BaAg2O2 (space group P-3m1), (11-22) surface plane; r2SCAN; ionization potential: 4.7 eV
GdTiO3 (space group Pnma), (100) surface; r2SCAN; ionization potential: 3.1 eV
CsSb5Te8 (space group C2/m), (20-1) surface plane; r2SCAN+rVV10; ionization potential: 4.0 eV
pyrite-type OsS2 (space group Pa-3), (100) surface; r2SCAN; ionization potential: 5.1 eV